Simulation summary

SrFe₂N₃ in Cmc2₁ by r²SCAN => maximum magnetic moment on an individual atom 2.64 μ_B, spontaneous magnetization 0.00 T, abs((N_↑ − N_↓)/(N_↑ + N_↓)) at EF 0.0 %, energy change from FM to the most stable non-FM ordering -356 meV per magnetic atom
Ba₄Co₃O₇ in I-43m by r²SCAN+U => maximum magnetic moment on an individual atom 2.40 μ_B, spontaneous magnetization 0.00 T, energy change from FM to the most stable non-FM ordering -146 meV per magnetic atom
LiNbO3-type FeInO₃ by r²SCAN => maximum magnetic moment on an individual atom 3.79 μ_B, spontaneous magnetization 0.00 T, energy change from FM to the most stable non-FM ordering -223 meV per magnetic atom
Li₂FeSiO₄ in P2₁ by HSE06 => maximum magnetic moment on an individual atom 3.30 μ_B, spontaneous magnetization 0.00 T, energy change from FM to the most stable non-FM ordering -18 meV per magnetic atom
CaCu3Ru4O12 in Im-3 by r²SCAN => maximum magnetic moment on an individual atom 0.94 μ_B, spontaneous magnetization 0.29 T, abs((N_↑ − N_↓)/(N_↑ + N_↓)) at EF 100 %
CsFeF₄ in P4/mmm by r²SCAN => maximum magnetic moment on an individual atom 3.94 μ_B, spontaneous magnetization 0.00 T, energy change from FM to the most stable non-FM ordering -145 meV per magnetic atom
NaMnO₃ in R-3 by r²SCAN+U => maximum magnetic moment on an individual atom 2.35 μ_B, spontaneous magnetization 0.42 T, abs((N_↑ − N_↓)/(N_↑ + N_↓)) at EF 100 %, energy change from FM to the most stable non-FM ordering 6 meV per magnetic atom
BaHgCrF4 in I-4m2 by r²SCAN+U => maximum magnetic moment on an individual atom 2.81 μ_B, spontaneous magnetization 0.00 T
UPtAs in P6₃/mmc by r²SCAN (remark: the magnetic order is undecided) => maximum magnetic moment on an individual atom 2.60 μ_B, spontaneous magnetization 0.55 T, abs((N_↑ − N_↓)/(N_↑ + N_↓)) at EF 85 %, energy change from FM to the most stable non-FM ordering 3.5 meV per magnetic atom
NaAgF₃ in Cc by r²SCAN => maximum magnetic moment on an individual atom 0.51 μ_B, spontaneous magnetization 0.00 T, energy change from FM to the most stable non-FM ordering -44 meV per magnetic atom
Na2WTcO6 in P21/c by r²SCAN+U => maximum magnetic moment on an individual atom 1.50 μ_B, spontaneous magnetization 0.00 T, energy change from FM to the most stable non-FM ordering -148 meV per magnetic atom
BaCrTeO₆ in Cc by r²SCAN+U => maximum magnetic moment on an individual atom 1.69 μ_B, spontaneous magnetization 0.00 T, energy change from FM to the most stable non-FM ordering -2 meV per magnetic atom